DFT results

* RbCaF3 (100) [Pm-3m]/Ba2PdF6 (100) [Cmce] interface: r2SCAN+rVV10 interfacial work of separation 1.13 J/m², smallest cross-interface atomic separation 2.17 Å, interface dipole barrier -2.19 eV
* P-3m1 HfS2(0001) on F-43m ZnS(111)A: r2SCAN+rVV10 interfacial work of separation 0.389 J/m², smallest cross-interface atomic separation 2.75 Å, interface dipole barrier -0.435 eV